Simulation summary

TiTa2Mo5 (space group I4/mmm), neutral Ta-site vacancy, calculated in a cell of 32 atoms | r2SCAN+SOC | density of states within about 0.4 eV of the Fermi level: 0.810 states/eV per atom
Mg6GaSn (space group P4/mmm) | r2SCAN+D3(BJ) | density of states within about 0.4 eV of the Fermi level: 0.346 states/eV per atom
Ca2MgPt4Al3 (space group P-4m2) | DFT-r2SCAN | density of states within about 0.4 eV of the Fermi level: 0.400 states/eV per atom
In2Al3GaN2As4 (space group P1) | DFT-r2SCAN | density of states within about 0.4 eV of the Fermi level: 0.064 states/eV per atom